- Ba3Ge5 in Cmcm: r²SCAN Ba 5p orbital occupancy per atom 6.0, centre of gravity of the occupied Ba 5p states with respect to the Fermi energy -14.02 eV, Ge 4s orbital occupancy per atom 1.6, centre of gravity of the occupied Ge 4s states with respect to the Fermi energy -8.14 eV, Ge 4p orbital occupancy per atom 3.1, centre of gravity of the occupied Ge 4p states with respect to the Fermi energy -2.78 eV
- BaRh2SnAs in I4mm: r²SCAN Ba 5p orbital occupancy per atom 6.0, centre of gravity of the occupied Ba 5p states with respect to the Fermi energy -14.34 eV, Rh 4d orbital occupancy per atom 8.4, centre of gravity of the occupied Rh 4d states with respect to the Fermi energy -2.93 eV, Sn 5s orbital occupancy per atom 1.6, centre of gravity of the occupied Sn 5s states with respect to the Fermi energy -7.74 eV
- AgFeF5 in C2/c: r2SCAN+U Ag 4d orbital occupancy per atom 9.3, occupied Ag 4d band centre relative to the VBM -2.11 eV, Fe 3d orbital occupancy per atom 5.5, occupied Fe 3d band centre relative to the VBM -5.78 eV, F 2p orbital occupancy per atom 5.7, occupied F 2p band centre relative to the VBM -3.10 eV
- Ba2CrNbO6 in P63/mmc: r2SCAN+U Ba 5p orbital occupancy per atom 5.9, occupied Ba 5p band centre relative to the VBM -11.24 eV, Cr 3d orbital occupancy per atom 4.1, occupied Cr 3d band centre relative to the VBM -2.05 eV, Nb 4d orbital occupancy per atom 2.6, occupied Nb 4d band centre relative to the VBM -4.54 eV
- TmSnGe in Cmcm: r²SCAN Ge 4s orbital occupancy per atom 1.4, centre of gravity of the occupied Ge 4s states with respect to the Fermi energy -8.38 eV, Ge 4p orbital occupancy per atom 2.8, centre of gravity of the occupied Ge 4p states with respect to the Fermi energy -2.79 eV
- NbCrMnAl in F-43m: r²SCAN Nb 4d orbital occupancy per atom 4.4, centre of gravity of the occupied Nb 4d states with respect to the Fermi energy -2.51 eV, Cr 3d orbital occupancy per atom 5.1, centre of gravity of the occupied Cr 3d states with respect to the Fermi energy -2.19 eV, Mn 3d orbital occupancy per atom 5.9, centre of gravity of the occupied Mn 3d states with respect to the Fermi energy -1.72 eV
- ScCoGa4 in Cmcm: r²SCAN Ga 4p orbital occupancy per atom 2.2, centre of gravity of the occupied Ga 4p states with respect to the Fermi energy -3.86 eV
- Ti4Ir2N in Fd-3m: r²SCAN Ti 3d orbital occupancy per atom 2.8, centre of gravity of the occupied Ti 3d states with respect to the Fermi energy -2.58 eV, Ir 5d orbital occupancy per atom 7.9, centre of gravity of the occupied Ir 5d states with respect to the Fermi energy -3.53 eV, N 2p orbital occupancy per atom 4.2, centre of gravity of the occupied N 2p states with respect to the Fermi energy -4.99 eV
- Ba2Ag5In5 in Amm2: r²SCAN Ba 5p orbital occupancy per atom 6.0, centre of gravity of the occupied Ba 5p states with respect to the Fermi energy -14.23 eV, Ag 4d orbital occupancy per atom 9.8, centre of gravity of the occupied Ag 4d states with respect to the Fermi energy -5.05 eV, In 5s orbital occupancy per atom 1.2, centre of gravity of the occupied In 5s states with respect to the Fermi energy -5.80 eV
- HfTiW4 in F-43m: r²SCAN Hf 5d orbital occupancy per atom 3.0, centre of gravity of the occupied Hf 5d states with respect to the Fermi energy -1.85 eV, Ti 3d orbital occupancy per atom 2.7, centre of gravity of the occupied Ti 3d states with respect to the Fermi energy -1.34 eV, W 5d orbital occupancy per atom 5.0, centre of gravity of the occupied W 5d states with respect to the Fermi energy -2.49 eV
- Li4CePu3S8 in R-3m: r²SCAN S 3p orbital occupancy per atom 4.7, occupied S 3p band centre relative to the VBM -3.36 eV
- RuRh6Ga in P4/mmm: r²SCAN Ru 4d orbital occupancy per atom 7.1, centre of gravity of the occupied Ru 4d states with respect to the Fermi energy -3.23 eV, Rh 4d orbital occupancy per atom 8.2, centre of gravity of the occupied Rh 4d states with respect to the Fermi energy -3.00 eV, Ga 4s orbital occupancy per atom 1.2, centre of gravity of the occupied Ga 4s states with respect to the Fermi energy -7.27 eV